{"formula": "Li2MnF6", "sg": "P42/mnm", "xc": "DFT (PBE)", "largest spin moment on one atom [μB]": 2.693}
{"formula": "Al2BaBi2O12Pb3", "sg": "I4mm", "xc": "DFT (r2SCAN)", "formation energy [eV per atom]": -1.8}
{"formula": "PdAg2Cu3Sn2", "sg": "Pm", "xc": "DFT (r2SCAN)", "volume [Å³ per atom]": 16}
{"formula": "AuBiTe2", "sg": "P3m1", "xc": "PBE+D3(BJ)", "density [g/cm³]": 8.415, "mean distance to the nearest neighbour [Å]": 2.895, "lattice constant c [Å]": 7.577, "mean distance from the Te site to its first shell of neighbours [Å]": 2.921}
{"formula": "BaFe2O6Zr", "sg": "R3", "xc": "DFT (PBE)", "computed smallest direct gap [eV]": 1.170}
{"formula": "Al2NiRu", "sg": "P4/mmm", "xc": "TPSS", "density of states within about 0.2 eV of the Fermi level [states/eV per atom]": 0.344, "mean Fermi velocity [10⁵ m/s]": 5.358}
{"formula": "MoReS6W", "case": "two-dimensional structure, in-plane uniaxial ε = +1.2%, ⊥ shortest lattice translation", "xc": "DFT (r2SCAN)", "work function [eV]": 4.4}
{"formula": "AgAuPb4", "sg": "I422", "xc": "MACE-MPA-0 (machine-learned potential)", "remark": "without LO-TO splitting", "highest zone-center phonon [cm⁻¹]": 116}
{"formula": "Mg3SSe2", "sg": "Cmc2_1", "xc": "DFT (PBEsol)", "longest distance from S to its first shell of neighbours [Å]": 2.455}
{"formula": "ordered Ga0.5Al0.5Sb", "sg": "R3m", "xc": "DFT (PBEsol)", "lattice constant a [Å]": 4.343, "lattice constant c [Å]": 21.27, "density [g/cm³]": 4.877, "mean distance to the nearest neighbour [Å]": 2.655, "shortest distance from Al to its first shell of neighbours [Å]": 2.662, "longest distance from Al to its first shell of neighbours [Å]": 2.672}
{"formula": "O2PbSSn", "sg": "I4mm", "xc": "optB88-vdW", "density of states within about 0.2 eV of the Fermi level [states/eV per atom]": 0.350}
{"formula": "CoPtNi", "sg": "P3m1", "xc": "EAM (force field)", "remark": "without LO-TO splitting", "highest zone-center phonon [cm⁻¹]": 278}